PBE+U run on V4Mn2Ni3O18 (P-1, triclinic) finished: largest spin moment on one atom = 3.140 μB
MACE-MPA-0+D3(BJ) (machine-learned potential) run on Al2SeS (P-3m1, trigonal) finished: volume = 23 Å³/atom
DFT-PBEsol run on V2WMoSi8 (Cmm2, orthorhombic) finished: volume = 13 Å³/atom
DFT-PBEsol run on TaMo2N3 (P-3m1, trigonal) finished: density of states within about 0.2 eV of the Fermi level = 0.555 states/eV per atom